At the rev-vdW-DF2 on r²SCAN+rVV10 geometries level, the reaction Zn-O + HF → Zn-F + H-O of one molecule with one Zn-O bond in amorphous ZnSnO3 (at one 2.09 Å bond picked as typical, with the attacked Zn bonded to 5 O, and the leaving O to 2 Sn and 1 Zn at angles of 97° and 122° to the bond) (remark: the same calculation in r2SCAN+rVV10 missed its lab check on reaction energies; a learned potential made the glass; other bonds change too; the search is unsure in glasses with a metal; the molecule falls apart with no barrier; the attacked bond doesn't fully break; includes a lasting rearrangement of the glass) shows a ΔE_rxn (vs. free molecule + empty glass, negative = favourable) of 0.79 eV.
According to optB88-vdW//rev-vdW-DF2, the reaction Al(N(CH3)3)* → Al* + N(CH3)3* on Al-terminated Ni2Al3(10-11) (remark: this method puts whole depositions too far uphill) has a reaction energy with each species adsorbed separately of -0.09 eV.
At the rev-vdW-DF2//r²SCAN+rVV10 level, the reaction O-H* + O-Ti(C5Me5)(OMe)2* → (O)2Ti(C5Me5)(OMe)* + MeOH (later ligand exchange; following O-H* + Ti(C5Me5)(OMe)3 → O-Ti(C5Me5)(OMe)2* + MeOH; the grafted Ti is bonded to one O of the surface) on OH-terminated amorphous SiO2 (4.1 OH nm⁻²) (1.45 nm² supercell) (remark: not checked against measurements; may be largely strain; one patch of a glass that a learned potential made) shows a ΔE_rxn (to separated products) of 0.95 eV, a reaction energy to the bound products, pre-desorption of 0.88 eV and a ΔE_des (gaseous product) of 0.07 eV.
At the r²SCAN+rVV10 level, the ligand transfer F* + TiCl4 → Cl* + TiFCl3, which hands Cl to the added Al atom (originally bonded to 5 F; already with 2 Cl in place of as many F) on α-AlF3(01-12) with an added AlF3 monomer (1.92 nm² surface cell) (remark: not checked against measurements; other bonds change too) shows an energy of the adsorbed product state with respect to the separated reactants of -1.23 eV.
According to HSE06-D3(BJ)//r²SCAN+rVV10, the reaction H* + H* → H2(g) (recombinative desorption) at neighbouring atoms of two dimers in one row (Si-H and Si-H) on H:Si/Ge(001) 2×1 (single Si top layer) (2.56 nm² surface cell) (remark: not checked against measurements) has a reaction energy including product desorption of 2.31 eV, an E_rxn, adsorbed final state, no desorption of 2.23 eV and an energy required to desorb the gaseous product of 0.08 eV.
At the RPBE//r²SCAN+rVV10 level, the etch step *OH + *OH → *O + H2O(g) (H2O forming from OH and a neighbouring OH; once the site has reacted with 2 HCl) on uncovered (110) surface of TiO2 in the rutile structure (1.15 nm² surface cell) (remark: not checked against measurements; sensitive to the slab's thickness; the initial surface may have a lower form) shows a net reaction energy after product desorption of 1.02 eV and an energy of reaction to the adsorbed products, desorption energy not included of 0.27 eV.
At the r²SCAN+rVV10//rev-vdW-DF2 level, the elementary step CH2C(CH2)NH2* → CH2C(CH2)NH* + H* on the Al/Cu-terminated η2-CuAl(001) surface, with cell axes ordered b < c < a (remark: not checked against measurements) shows a reaction energy with each species adsorbed separately of -0.33 eV.
According to r²SCAN+rVV10//rev-vdW-DF2, the reaction Ir(EtCp)(chd)* → Ir(cyclo[C(CH2CH2)CHCHCHCH])(chd)* + H* on Ir(100) (chd: 1,3-cyclohexadiene) (remark: this method puts whole depositions too far uphill; an adsorbed state has a lower form, perhaps behind a barrier; an adsorbate's ring lies on the surface, and has nearly left its metal) has a reaction energy with each species adsorbed separately of -4.68 eV.
At the optB88-vdW//rev-vdW-DF2 level, the elementary step SiF2CH3* → SiFCH3* + F* on the Si-terminated (210) surface of HfSi (cell with b < c < a) (remark: not checked against measurements) shows a reaction energy with each species adsorbed separately of -0.17 eV.
At the RPBE//r²SCAN+rVV10 level, the etch step (*Ge)Ge(OH)3 + H(g) → *Ge• + GeH(OH)3(g) (H• breaking the last Ge-Ge back bond) on Ge(111) with a full layer of H, one on each top Ge atom (1.25 nm² surface cell) (remark: not checked against measurements) shows a reaction energy from the separated reactants to the separated products of -1.40 eV, an energy of the adsorbed product state with respect to the separated reactants of -1.21 eV and an E_des(product) of -0.18 eV.
At the optB88-vdW//rev-vdW-DF2 level, the reaction Si3H8* → SiH3SiH2* + SiH3* on Co/Si-terminated CoSi(100) precovered with 13.7 Si per nm² (1.17 nm² cell) (remark: not checked against measurements) shows a reaction energy with each species adsorbed separately of -1.26 eV.
According to r²SCAN+rVV10, the etch step F2(g) → 2 F (near the surface, with no covalent bond to it), with none of the surface's bonds parted, where those two aren't free atoms, but lie 2.0 Å apart as the molecule's anion (the first reaction of F2 near the C-C back bond of (*C)2(*CH)CH) on mono-H diamond(100)-(2×1), one H per dimer atom (1.01 nm² surface cell) (remark: not checked against measurements; the gas has taken charge in one state, which semilocal DFT tends to put too low) has an energy of reaction, separated reactants to product of -0.59 eV.
According to rev-vdW-DF2, the elementary step CH2CHCHCH2* → CH2CHCHCH* + H* on Si-terminated MoSi2(10-11) (hexagonal phase) (remark: not checked against measurements) has a reaction energy with each species adsorbed separately of -0.23 eV.
According to optB88-vdW//rev-vdW-DF2, the reaction Ru(EtCp)(dmpd)* + H* → Ru(dmpd)* + EtCpH* on Ru(10-11) (EtCpH: 1-ethylcyclopentadiene, dmpd: 2,4-dimethylpentadienyl) (remark: this method puts whole depositions too far uphill) has a reaction energy with each species adsorbed separately of -2.68 eV.
According to RPBE//rev-vdW-DF2, the Al(C2H5)3 + RuF5 → Al(C2H5)3F + RuF4 reaction with all species adsorbed on Al/Ru-terminated RuAl(110) (remark: this method puts whole depositions too far uphill; a bond is so stretched that an adsorbate may be little more than its pieces) has a reaction energy with each species adsorbed separately of -1.04 eV.
According to HSE06-D3(BJ)//r²SCAN+rVV10, the reaction AsH3(g) + CH3* → AsH2* + CH4(g) (exchange with a surface group; the molecule's H atom bonds to the surface group's C atom, and the rest of the molecule stays on the surface) at a surface Al atom on otherwise adsorbate-free AlAs(110) surface (co-adsorbed H on an adjacent As, slab supercell with 1.36 nm² surface area per side) (remark: not checked against measurements) has a reaction energy from separated reactants to separated products of -0.89 eV and a pre-desorption reaction energy, from separated reactants to adsorbed products of -1.21 eV.
According to rev-vdW-DF2//r²SCAN+rVV10, the reaction Si-H* + FeCp2 → Si-Fe(C5H5)* + CpH (ligand exchange on a hydrogen-ended surface) on H-terminated Si(100)-(2×1) with one H per dimer atom (1.18 nm² surface cell) (remark: not checked against measurements; its electronic state is in doubt) has a reaction energy from separated reactants to separated products of 1.91 eV and an energy required to desorb the gaseous product of 0.57 eV.
According to r²SCAN+rVV10//rev-vdW-DF2, the step SiH4* + F* → SiH3* + HF* on Mo(321) with a preadsorbed F coverage of 10.8 nm⁻² (surface cell area 1.11 nm²) (remark: not checked against measurements; the layer rearranges into a higher form than its reference, and a lower one may exist; an adsorbed state may be short-lived; it may split as it lands) has a reaction energy with each species adsorbed separately of 0.57 eV.
According to r²SCAN+rVV10//rev-vdW-DF2, the elementary step CH3CH(CH3)CH3* + * → CH3C(CH3)CH3* + H* on NiAl(100) with Al termination (remark: not checked against measurements) has a reaction energy with each species adsorbed separately of -0.47 eV.
According to r²SCAN on r²SCAN+rVV10 geometries, the reaction Y-O + H2 → Y-H + H-O of one molecule with one Y-O bond in amorphous Y2O3 (mean over 2 typical bonds) (remark: the same calculation in r2SCAN+rVV10 missed its lab check on reaction energies; a learned potential made the glass; the search is unsure in glasses with a metal; many such bonds gave no path; at some sites the attacked bond doesn't fully break) has a ΔE_rxn (vs. free molecule + empty glass, negative = favourable) of 1.04 eV.
According to rev-vdW-DF2, the reaction SiCl4* → SiCl3* + Cl* on Si-terminated NiSi2(111) precovered with 15.6 Ni per nm² (1.15 nm² cell) (remark: not checked against measurements) has a reaction energy with each species adsorbed separately of -1.05 eV.
According to RPBE//rev-vdW-DF2, loss of the CH3NC(CH2)NCH3 ligand from adsorbed Cu(CH3NC(CH2)NCH3), leaving Cu* and CH3NC(CH2)NCH3* on Al/Cu-terminated θ-CuAl2(101) (remark: this method puts whole depositions too far uphill) has a reaction energy with each species adsorbed separately of -0.10 eV.
At the rev-vdW-DF2 level, HN(CH3)2* dissociation to N(CH3)2* + H* on the (110) face of Al-terminated D0₂₃ (ZrAl3-type) ZrAl3 (remark: not checked against measurements) shows a reaction energy with each species adsorbed separately of -0.67 eV.
According to rev-vdW-DF2, the step SiH3CH3* → SiH2CH3* + H* on Cp-precovered NiSi(111) (Ni/Si termination, 1.9 Cp nm⁻²) (surface cell area 1.54 nm²) (remark: not checked against measurements; an adsorbed state may be short-lived) has a reaction energy with each species adsorbed separately of -1.19 eV.